the reaction Ir(MeCp)(chd)* → Ir(MeCp)* + chd* on Ir(211) precovered with 7.7 NH per nm², 1.82 nm² cell, chd: 1,3-cyclohexadiene
functional: rev-vdW-DF2
remark: the barrier may be far too high, as the path may not begin at the reactant's lowest pose; a lower path may have been missed; DFT didn't follow the whole path
Ir–C distance in the transition state, breaking bond: 3.09 Å
imaginary frequency of the transition state (magnitude, rigid slab): 54 cm^-1
net adsorbate charge at the transition state from Bader analysis: -0.21 e
zero-point vibrational energy correction to the forward reaction barrier: -0.11 eV